* hBN with C on B(-1,0) B(0,0) B(1,0) B(1,1) N(-1,-1) N(0,-1) N(1,0) and Be on B(0,1) at (+1, +2)% strain: ΔSCF with r2SCAN (spin-purified singlet) E_ZPL 2.625 eV